According to r2SCAN, against HSE06's band edges, interstitial Al in monoclinic Lu2O3 (C2/m) has a deepest defect level measured from the nearest band edge of 1.45 eV.
According to r2SCAN+rVV10, against HSE06's band edges, H at an interstitial site (H_i) in SiSeS (P2_1/c, #14) has a deepest defect level measured from the nearest band edge of 1.73 eV, a donor level below the CBM of 1.73 eV, an energy of the defect's acceptor level (E_VBM = 0) of 1.96 eV and a H⁺ interstitial formation energy at the valence band edge of 0.04 eV.
According to r2SCAN, against HSE06's band edges, Nb replacing W (Nb_W) in W2CuLaO8 (P-1, #2) has a deepest defect level measured from the nearest band edge of 0.57 eV, an energy of the defect's acceptor level (E_VBM = 0) of 0.57 eV, a classical capture barrier height in the configuration coordinate diagram of 1.66 eV and a peak position of the acceptor luminescence band of 1.69 eV.
At the r2SCAN, against HSE06's band edges level, Cu at an interstitial site (Cu_i) in Sr2BaO3 (P-3m1, #164) shows a deepest defect level measured from the nearest band edge of 1.48 eV.
At the r2SCAN, against HSE06's band edges level, Sc at an interstitial site (Sc_i) in HfGe2O6 (C2/c, #15) shows a deepest defect level measured from the nearest band edge of 2.47 eV.
At the r2SCAN, against HSE06's band edges level, Si at an interstitial site (Si_i) in pyrochlore cadmium pyrotantalate shows a deepest defect level measured from the nearest band edge of 0.48 eV.
At the r2SCAN+rVV10, against HSE06's band edges level, P replacing S (P_S) in anorpiment (arsenious sulfide) (P-1, #2) shows a deepest defect level measured from the nearest band edge of 1.28 eV, a donor level below the CBM of 1.84 eV, an energy of the defect's acceptor level (E_VBM = 0) of 1.35 eV, a classical capture barrier height in the configuration coordinate diagram of 0.82 eV and a peak position of the acceptor luminescence band of 1.03 eV.
According to r2SCAN, against HSE06's band edges, Co at an interstitial site (Co_i) in calcium metagermanate perovskite (Pnma, #62) has a deepest defect level measured from the nearest band edge of 1.32 eV.
At the r2SCAN+rVV10, against HSE06's band edges level, As on Se's site in cubic Na3PSe4 (I-43m) shows a deepest defect level measured from the nearest band edge of 0.71 eV and a dopant acceptor ionisation energy from the valence-band edge of 1.30 eV.
At the a hydrogen-like model (on r2SCAN+rVV10's band mass) level, Be replacing Al (Be_Al) in silver aluminum ditelluride (I-42d, #122) (remark: a hydrogen-like estimate) shows a deepest defect level measured from the nearest band edge of 0.07 eV and an energy of the defect's acceptor level (E_VBM = 0) of 0.07 eV.
According to r2SCAN, against HSE06's band edges, Cu on Ga's site in CuGaSeS (I212121) has a deepest defect level measured from the nearest band edge of 0.68 eV.
At the r2SCAN, against HSE06's band edges level, vanadium replacing Ga in Ga2Sr3O6 (I4/mmm, #139) shows a deepest defect level measured from the nearest band edge of 0.87 eV.
According to a hydrogen-like model (on r2SCAN+rVV10's band mass), Na on Cd's site in AgCd2AlTe4 (I-42m) (remark: a hydrogen-like estimate) has a deepest defect level measured from the nearest band edge of 0.06 eV and a dopant acceptor ionisation energy from the valence-band edge of 0.06 eV.
At the r2SCAN, against HSE06's band edges level, interstitial Zn in brookite TiO2 (Pbca) shows a deepest defect level measured from the nearest band edge of 0.25 eV.
At the r2SCAN+rVV10, against HSE06's band edges level, Si replacing vanadium (Si_V) in divanadium pentoxide (C2/m, #12) shows a deepest defect level measured from the nearest band edge of 1.51 eV, a donor level below the CBM of 1.63 eV, an energy of the defect's acceptor level (E_VBM = 0) of 1.85 eV, a classical capture barrier height in the configuration coordinate diagram of 0.19 eV and a peak position of the acceptor luminescence band of 0.86 eV.
At the r2SCAN+rVV10, against HSE06's band edges level, interstitial H in Sr3Ga2N4 (Pnna) shows a deepest defect level measured from the nearest band edge of 0.51 eV, a donor level below the CBM of 0.51 eV, an energy of the defect's acceptor level (E_VBM = 0) of 2.30 eV and a H⁺ interstitial formation energy at the valence band edge of -1.09 eV.
At the r2SCAN, against HSE06's band edges level, F at an interstitial site (F_i) in silicon dicarbodiimide (Pn-3m, #224) shows a deepest defect level measured from the nearest band edge of 2.50 eV and an energy of the defect's acceptor level (E_VBM = 0) of 2.50 eV.
At the a hydrogen-like model (on r2SCAN+rVV10's band mass) level, H at an interstitial site (H_i) in Bi4Te3Se3 (R3m, #160) (remark: a hydrogen-like estimate) shows a deepest defect level measured from the nearest band edge of 0.00 eV and a donor level below the CBM of 0.00 eV.
According to r2SCAN+rVV10, against HSE06's band edges, interstitial H in 12R-PbI2 (R-3m) has a deepest defect level measured from the nearest band edge of 1.44 eV, a donor level below the CBM of 1.44 eV, an energy of the defect's acceptor level (E_VBM = 0) of 1.50 eV and a H⁺ interstitial formation energy at the valence band edge of 0.63 eV.
At the r2SCAN+rVV10, against HSE06's band edges level, H at an interstitial site (H_i) in CaRbAs (P4/nmm, #129) shows a deepest defect level measured from the nearest band edge of 0.97 eV, a donor level below the CBM of 0.97 eV and a H⁺ interstitial formation energy at the valence band edge of 0.07 eV.
At the r2SCAN, against HSE06's band edges level, Al at an interstitial site (Al_i) in barium metasilicate (R-3m, #166) shows a deepest defect level measured from the nearest band edge of 2.32 eV.
According to a hydrogen-like model (on r2SCAN's band mass), interstitial Zn in LiNbO3-type ZnSnO3 (R3c) (remark: a hydrogen-like estimate) has a deepest defect level measured from the nearest band edge of 0.05 eV.
At the r2SCAN+rVV10, against HSE06's band edges level, H at an interstitial site (H_i) in CdCu2GeTe2Se2 (C2, #5) shows a deepest defect level measured from the nearest band edge of 0.23 eV, a donor level below the CBM of 0.23 eV, an energy of the defect's acceptor level (E_VBM = 0) of 0.56 eV and a H⁺ interstitial formation energy at the valence band edge of 1.29 eV.
According to r2SCAN, against HSE06's band edges, a native Ca interstitial (Ca_i) in Ca2Ge7O16 (P-4b2, #117) has a deepest defect level measured from the nearest band edge of 0.50 eV.